DFT results

## arsenopyrite-type RuSbS, (001) face, 5.7 Å thin film
DFT-PBEsol results
WF: 4.67 eV

## molybdenum monocarbide (MoC), film with its surfaces parallel to the (11-20) planes, approximately 7 Å thick, with Ge on the outermost C sites
DFT-r2SCAN results
WF: 4.71 eV

## Ti3Ta2NbC6 [C2/m], (100) face, 14.0 Å thin film
DFT-PBE results
WF: 3.92 eV

## PtNiGe2 [Pmc21], (110) face, 12.4 Å thin film
DFT-r2SCAN results
WF: 4.81 eV

## Hf4CN3 [C2/m], (010) face, 8.1 Å thin film
DFT-r2SCAN results
WF: 3.37 eV

## nickel monosilicide (NiSi), film with its surfaces parallel to the (001) planes, approximately 8 Å thick, with Pd on the outermost Ni sites
DFT-PBEsol results
WF: 4.63 eV

## Bi2Sb2SeTe5, neutral bismuth vacancy (V_Bi) (next to 2 Se and 4 Te) in a sheet, 20 atoms/cell
RPBE results
remark: doubtful
WF: 4.73 eV

## FeNiB2 [Amm2], (010) face, 4.3 Å thin film
DFT-PBEsol results
WF: 4.83 eV

## PtAg [P-6m2], (11-20) surface, 7.0 Å film
DFT-PBE results
WF: 4.50 eV

## metallic silver (Ag), (111) face, 16.4 Å thin film
DFT-PBEsol results
WF: 4.52 eV
experiment: work function 4.5 eV (single crystal, (111) face, 298 K, UPS secondary electron cutoff)

## YScPb [I4/mmm], (100) face, 6.7 Å thin film
DFT-PBE results
WF: 3.49 eV

## half-Heusler ScNiSb [F-43m], (110) surface, 6.4 Å film
DFT-PBEsol results
WF: 4.06 eV

## Ni2Cu3 [C2/m], (100) face, 10.8 Å thin film
DFT-PBEsol results
WF: 4.94 eV

## AlCu [Pmmn], (001) face, 15.5 Å thin film
DFT-PBE results
WF: 4.19 eV

## RuIr [P4/mmm], (110) surface, 7.6 Å film
DFT-PBEsol results
WF: 5.35 eV

## elemental rhodium (Rh), film with its surfaces parallel to the (110) planes, ~8 Å thick
rev-vdW-DF2 results
WF: 4.81 eV

## Fe3Ni4 [C2/m], (001) face, 11.6 Å thin film
DFT-PBE results
WF: 4.58 eV

## HfZr [P-6m2], (11-20) surface, 4.8 Å film
DFT-r2SCAN results
WF: 3.28 eV

## Mg2Ag, film with its surfaces parallel to the (001) planes, approximately 10 Å thick, with Cd on the outermost Mg sites
PBE+D4 results
WF: 3.67 eV

## palladium (Pd), (001) face, 7.7 Å thin film
LDA+SOC results
WF: 5.49 eV
experiment: Pd (fcc, Fm-3m): work function 4.97 eV (photoelectric)

## PtNiSi2 [Pmn21], (010) face, 10.8 Å thin film
DFT-PBEsol results
WF: 4.94 eV

## B20 cobalt monosilicide [P213], (001) face, 6.6 Å thin film
PW91 results
WF: 4.59 eV
experiment: CoSi (P213): work function 4.87 eV (polycrystal)

## Ti2WSi6 [C2/m], (001) surface, 9.1 Å film
DFT-PBEsol results
WF: 4.94 eV

## PtAg3Cu4 [R3m], (11-20) face, 4.1 Å thin film
DFT-r2SCAN results
WF: 4.49 eV